Calculated properties

According to r²SCAN with HSE06 band edges, RhO2 on H-terminated diamond(111) (remark: this method failed its lab check) has a φ_Bn of 4.76 eV and a φ_Bp of 0.53 eV.
According to r²SCAN with HSE06 band edges, ErPt2 on CdZnTe2(110) (remark: this method failed its lab check; 4f levels left out) has a φ_Bn of 0.50 eV and a φ_Bp of 0.97 eV.
According to r²SCAN with HSE06 band edges, the HfC/Ga2AsP(001) contact (remark: this method failed a lab check: a barrier's change between two contacts on one III–V crystal; this method failed a lab check: a barrier's change between two nitrides or other such compounds on Si or Ge) has a φ_Bn of 0.75 eV and a φ_Bp of 1.06 eV.
At the r²SCAN with HSE06 band edges level, the Sc5Si3/Si(110) contact, with interfacial Mg (remark: this method failed its lab check) shows a φ_Bn of 0.22 eV and a φ_Bp of 0.90 eV.